{"formula": "W at the Σ27 (115)[1-10] symmetric tilt grain boundary in fcc Cu", "case": "substituting for Cu 0.3 Å from the boundary plane, one solute atom per 1.00 nm²", "xc": "r2SCAN", "remark": "this method missed its lab check", "E_seg vs. substitutional solute in bulk Cu (E_seg < 0: segregation favored) [eV]": 0.00}